Calculated properties

When C2H8N2 [P2_1/c] is calculated with r2SCAN+rVV10, the ⟨V_Bader⟩(C) is 7.3 Å^3, the ⟨V_Bader⟩(H) is 4.8 Å^3 and the ⟨V_Bader⟩(N) is 14.6 Å^3.

We ran r2SCAN on CP3Sc8Se4 [R-3m] and found that its ⟨V_Bader⟩(Sc) is 10.7 Å^3, its ⟨V_Bader⟩(C) is 20.5 Å^3, its ⟨V_Bader⟩(P) is 26.7 Å^3 and its ⟨V_Bader⟩(Se) is 28.6 Å^3.

We ran r2SCAN on CuIn4Sr [Cmcm] and found that its ⟨V_Bader⟩(Sr) is 19.9 Å^3, its ⟨V_Bader⟩(Cu) is 17.8 Å^3 and its ⟨V_Bader⟩(In) is 27.0 Å^3.

When Ti2NiAl [I4/mmm] is calculated with r2SCAN, the ⟨V_Bader⟩(Ti) is 13.3 Å^3, the ⟨V_Bader⟩(Ni) is 18.2 Å^3 and the ⟨V_Bader⟩(Al) is 13.5 Å^3.